First-principles data

α-cristobalite SiO2(101) with a single-silanol density of 4.9 nm⁻², band of the bend of OH bonded to Si (mixed with the Si-O stretch of OH bonded to Si; motion of the slab's own bonds; one mode per cell) at the reacting site before the step O-MoCl3(OH)* + H2O → O-MoCl2(OH)2* + HCl (earlier: MoCl5 binds at O-H and loses Cl as HCl, then H2O replaces the grafted group's Cl with OH, releasing HCl), 1.6 nm² per periodic cell | DFT-PBEsol (remark: such values missed their lab check in r2SCAN+rVV10) | harmonic vibrational wavenumber ν̃ 988 cm^-1